cubic LiNbOsSn in F-43m by HSE06 => mean electron effective mass 0.39 electron masses
Pd2CuGa in P4/mmm, +1.6% biaxial strain in the (001) plane by r²SCAN => volume 13.9 Å³ per atom
C4Br4S3 in P-1, -0.75% biaxial strain in the (010) plane by r²SCAN+D3(BJ) => calculated smallest direct gap 1.592 eV
tetragonal GeTa8 in I4/mmm by PET-OMat-S (machine-learned potential) (remark: without LO-TO splitting) => highest zone-center phonon frequency 186 cm⁻¹
monoclinic As4Ga5InP2 in Pm, -1.2% biaxial strain in the (001) plane by HSE06 => calculated band gap 1.38 eV
Al2CuAgO4 in P-6m2 by HSE12s => calculated band gap 2.55 eV
tetragonal Ge2Ni2Y in I4/mmm by vdW-DF-cx => formation energy -0.74 eV per atom
tetragonal BiPt8Sc2 in P4/mmm by GGA-PBEsol => density of states within about 0.4 eV of the Fermi level 0.444 states/eV per atom
tetragonal AlFeGe in P42/mmc by TPSS (remark: doubtful: it includes the strain energy of another functional's geometry) => energy relative to the P4/nmm structure 107.8 meV/atom
monoclinic Hg5S8Zn3 in Pm by Stillinger-Weber (force field) (remark: without LO-TO splitting) => highest zone-center phonon frequency 436 cm⁻¹
orthorhombic CuSbTe3 in Cmc21 by GGA-PBEsol => lowest optical phonon at the zone centre (negative if imaginary) 14.73 cm⁻¹
monoclinic Al2B6Fe6Ga in C2/m by r²SCAN (remark: doubtful: it includes the strain energy of another functional's geometry) => formation energy -0.23 eV per atom
monoclinic Al2GeN4Zn in Pm by rev-vdW-DF2 (remark: doubtful: it includes the strain energy of another functional's geometry) => formation energy -0.91 eV per atom
monoclinic InLaMgZn2 in C2 by GGA-PBEsol => volume 22.0 Å³ per atom
tetragonal OSb2Sr4 in I4mm by r²SCAN => elastic Debye temperature 258.1 K
CsMnO2 in Fd-3m by LDA (remark: doubtful: it includes the strain energy of another functional's geometry) => formation energy -1.69 eV per atom
SnClI in Pnma, +1% uniaxial strain along [010] by r²SCAN+rVV10 => volume 31.7 Å³ per atom
monoclinic Bi3Cu3SeTe5 in Cm by r²SCAN => hole mass (harmonic mean over directions) 0.150 m_e
tetragonal HfO3Sr, +1.5% uniaxial strain along [110] by HSE06 => volume 13.7 Å³ per atom
tetragonal MoO4Pb in I41/a, at 16 GPa by LDA => calculated smallest direct gap 1.938 eV
Cd2Mg2SeTe3 in P3m1 by HSE06 => calculated smallest direct gap 2.038 eV
Ge3Cl8 in F-43c, at 2 GPa by GW (G0W0 from PBE) => calculated band gap 5.92 eV
trigonal Al6Cu3Ru in P3m1, +1.2% shear strain between [1-100] and [0001] by HSE06 => calculated band gap 0.00 eV
hexagonal La3O8 in P-62m by PBEsol+SOC => density of states within about 0.4 eV of the Fermi level 1.371 states/eV per atom